Simulation summary

* Na2Hg(SO4)2 (C2/c): r²SCAN volume per atom 12.8 Å3/atom
* Sc-Cu-Zn compound Sc2CuZn5 (Cmcm, no. 63): r²SCAN unscreened plasma frequency 4.04 eV, rms Fermi velocity ⟨v_F²⟩^(1/2) 4.34 ×10⁵ m/s, bulk resistivity × electron mean free path 13.8 ×10⁻¹⁶ Ω m², minimum plasma energy ħω_p 3.26 eV, max. plasma freq. 4.76 eV, product of resistivity and electron mean free path along the most favourable axis 9.99 ×10⁻¹⁶ Ω m²